Calculated properties

* K2H4CoTe2O10 in #2: N12 maximum local spin moment 0.825 Bohr magnetons